{"formula": "YAu2Cd", "sg": "Fm-3m, no. 225", "case": "constrained to the YAu2In lattice", "xc": "r²SCAN", "remark": "without LO-TO splitting", "highest zone-center phonon frequency [cm-1]": 149}
{"formula": "InAl6N5As2", "sg": "Imm2, no. 44", "xc": "PBEsol", "volume [Å³/atom]": 13.8}
{"formula": "Ni6Si2Ge", "sg": "P-6, no. 174", "case": "external pressure of 20 GPa", "xc": "PBEsol", "density of states within about 0.2 eV of the Fermi level [states/eV per atom]": 0.401}
{"formula": "InAlO3", "sg": "R3c", "case": "-2% biaxial strain in the (0001) plane", "xc": "PBE", "volume [Å³/atom]": 10.3}